Calculated properties

According to HSE06 hybrid DFT, selenium on the tellurium site (next to 2 Hg and 2 Zn) in CdHgZn2Te4 (space group P-4m2) (doped with 6.25% selenium) has a theoretical largest Eg near the Fermi energy of 1.224 eV and a theoretical energy of the lowest unoccupied state relative to the highest occupied state of 1.224 eV.

At the HSE06 hybrid DFT level, a (100)-oriented AgGa2AsSe2 surface (space group I-4m2) (film thickness 8.0 Å) shows a theoretical bandgap energy of 0.4 eV.

According to GGA-PBEsol, a (100)-oriented BaPd2Ag4 surface (space group I4/mmm) (film thickness 10.5 Å) has a WF of 3.7 eV.

At the OFR2 level, Y6GaTe5 (space group C2/m) shows a DOS near EF (about ±0.4 eV) of 0.439 states/eV per atom.

At the r2SCAN+D3(BJ) level, Rh substituting for Pt (site 4 of 4) in Pt4SSe7 (space group P3m1) (1 in 12) shows an a-axis length of 3.712 Å, a lattice parameter c of 20.34 Å, an average distance from the dopant site to its 6 nearest neighbors of 2.481 Å and a lattice volume change on a per-atom basis of -2.444 %.

At the GGA-PBEsol level, silver on the nickel site in Pt7Ni (space group Fm-3m) (1/4 substitution) shows a substitution energy of 0.2 eV.

According to vdW-DF-C09, Ag2AuIn2Sb2 (space group P-1) has a DOS near EF (about ±0.4 eV) of 0.350 states/eV per atom.

At the HSE06 hybrid DFT level, θ-CuGa2 shows a DOS near EF (about ±0.4 eV) of 0.211 states/eV per atom.